First-principles data

CHC adlayer on the Si-terminated C49-TiSi2(021) surface (a < c < b), periodic surface cell of 1.36 square nanometres by optB88-vdW//rev-vdW-DF2 (remark: not checked against measurements) -> E_f per adsorbate at 0.7 nm⁻² (average, referenced to CH4(g) and H2(g)) 2.60 eV, E_f per adsorbate at 3.7 nm⁻² (average, referenced to CH4(g) and H2(g)) 2.62 eV
an adlayer of NH2 on Ru/Si-terminated CsCl-type RuSi(110), 0.97 nm² cell by r2SCAN+rVV10//rev-vdW-DF2 (remark: not checked against measurements) -> E_f per adsorbate at 1.0 nm⁻² (average, referenced to NH3(g) and H2(g)) -0.32 eV, E_f per adsorbate at 4.1 nm⁻² (average, referenced to NH3(g) and H2(g)) -0.27 eV, E_f per adsorbate at 6.2 nm⁻² (average, referenced to NH3(g) and H2(g)) -0.20 eV, E_f per adsorbate at 8.2 nm⁻² (average, referenced to NH3(g) and H2(g)) -0.13 eV, E_f per adsorbate at 10.3 nm⁻² (average, referenced to NH3(g) and H2(g)) -0.10 eV, E_f per adsorbate at 12.3 nm⁻² (average, referenced to NH3(g) and H2(g)) -0.03 eV
O adatom overlayer on Si-terminated WSi2(112) (tetragonal phase), periodic surface cell of 1.24 square nanometres by optB88-vdW//rev-vdW-DF2 (remark: not checked against measurements; the surface itself rearranges; at best metastable in rev-vdW-DF2; may be far too high, as forms that rebuild the surface were set aside) -> mean energy of formation per adsorbate from O2(g) at 19.3 per nm² -3.34 eV
Br adatom layer on the (321) face of molybdenum, periodic surface cell of 1.11 square nanometres by RPBE//rev-vdW-DF2 -> mean energy of formation per adsorbate from Br2(g) at 8.1 per nm² -2.07 eV, mean energy of formation per adsorbate from Br2(g) at 9.0 per nm² -1.86 eV, mean energy of formation per adsorbate from Br2(g) at 10.8 per nm² -1.56 eV
adlayer of atomic H on Si-terminated IrSi(011) (axes b < a < c), periodic surface cell of 1.57 square nanometres by optB88-vdW//rev-vdW-DF2 (remark: not checked against measurements; lies above a mixture of thinner and denser layers in rev-vdW-DF2) -> mean energy of formation per adsorbate from H2(g) at 2.5 per nm² -0.40 eV
layer of O adatoms on ScSi(010) with Sc/Si termination (c < a < b setting), periodic surface cell of 1.16 square nanometres by rev-vdW-DF2 (remark: not checked against measurements; the surface itself rearranges; lies above a mixture of thinner and denser layers in rev-vdW-DF2; the program warned about an electronic state) -> mean energy of formation per adsorbate from O2(g) at 2.6 per nm² -4.14 eV, mean energy of formation per adsorbate from O2(g) at 9.5 per nm² -4.23 eV, mean energy of formation per adsorbate from O2(g) at 12.0 per nm² -4.29 eV
Cl adatom layer on the (111) face of copper, periodic surface cell of 0.9 square nanometres by r2SCAN+rVV10//rev-vdW-DF2 -> mean energy of formation per adsorbate from Cl2(g) at 1.1 per nm² -2.35 eV, mean energy of formation per adsorbate from Cl2(g) at 3.3 per nm² -2.35 eV, mean energy of formation per adsorbate from Cl2(g) at 4.4 per nm² -2.37 eV, mean energy of formation per adsorbate from Cl2(g) at 5.5 per nm² -2.34 eV, mean energy of formation per adsorbate from Cl2(g) at 6.7 per nm² -2.31 eV, mean energy of formation per adsorbate from Cl2(g) at 7.8 per nm² -2.24 eV
SiCl overlayer on the Si-terminated (011) face of PtSi (b < a < c axis setting), periodic surface cell of 1.58 square nanometres by r2SCAN+rVV10//rev-vdW-DF2 (remark: not checked against measurements; lies above a mixture of thinner and denser layers in rev-vdW-DF2) -> coverage-dependent average formation energy per adsorbate, θ = 5.1 nm⁻², relative to SiH4, HCl and H2 in the gas phase -1.33 eV